{"formula": "TiV2O4", "sg": "Fd-3m", "case": "(100) surface, ending in Ti over V2O4 and, on the other side, ending in V2O4 over Ti", "xc": "r2SCAN+U", "mean surface energy [J/m²]": 1.70, "empty surface states below conduction bottom [eV]": 0.69, "mean tensile surface stress averaged over directions [N/m]": 1.7}